Computed values

Formula & Symmetry & Theory & Remark & Calculated energy gap [eV] & experimental value \\
\hline
intermetallic Ta$_6$NiAl$_2$ & P-62m & DFT-r2SCAN & - & 0.00 & - \\
Sc$_2$FeSi$_2$ (scandium iron silicide) & Immm & DFT-HSE06 & - & 0.00 & - \\
AgMnIrO$_6$ (silver manganese iridium oxide) & P-31c & DFT-r2SCAN & - & 0.00 & - \\
K$_3$FeCl$_5$ (potassium iron chloride) & I422 & DFT-HSE06 & - & 3.67 & - \\
Li$_4$FeNbTe$_2$O$_{12}$ & P1 & DFT-HSE06 & - & 3.40 & - \\
La$_3$Rh$_2$B$_2$P$_3$ & I4/mmm & DFT-r2SCAN & - & 0.00 & - \\
K$_2$Mn$_3$Br$_8$ (potassium manganese bromide) & C2/m & r2SCAN+U+rVV10 & - & 3.87 & - \\
LaRuH$_5$ (lanthanum ruthenium hydride) & Immm & DFT-HSE06 & - & 1.55 & - \\
Sr2CaUO6 & P21/c & DFT-HSE06 & - & 4.14 & - \\
LaThTaN$_4$ (lanthanum thorium tantalum nitride) & I4mm & DFT-HSE06 & - & 1.00 & - \\
C10H8O4 & P-1 & DFT-HSE06 & - & 2.73 & - \\
lorenzenite (Na$_2$Ti$_2$Si$_2$O$_9$) & - & DFT-HSE06 & - & 5.09 & - \\
V$_3$O$_4$F$_2$ & P-1 & DFT-HSE06 & - & 1.07 & - \\
beta-Na$_2$CuP$_2$O$_7$ & - & r2SCAN+U & - & 2.61 & - \\
Sr$_5$P$_3$H & P6$_3$/mcm & DFT-HSE06 & - & 1.46 & - \\
α-Sm$_2$S$_3$ & Pnma & DFT-HSE06 & 4f levels left out & 1.50 & band gap = 1.71 eV (orthorhombic) \\